Computed values

formula	symmetry	system	functional	remark	structural energy difference relative to the P6/mmm form [meV/atom]
beta-zirconium	Im-3m, No. 229	-	MEAM (force field)	-	-156.8
WS3	P-421m	-	PBE	-	-179.8
WO3	Pm-3m	-	rev-vdW-DF2	-	-7.41
BiMg2	I4/mmm, No. 139	-	PBE+D3(BJ)+SOC	doubtful: it includes the strain energy of another functional's geometry	-98.85
LaZn3Si2	P6/mmm	started as P63/mcm	PBE	doubtful: it includes the strain energy of another functional's geometry	3.20
Ru3LaSi2	P6/mmm, No. 191	starting from the P63/m structure	LDA	doubtful: it includes the strain energy of another functional's geometry	0.55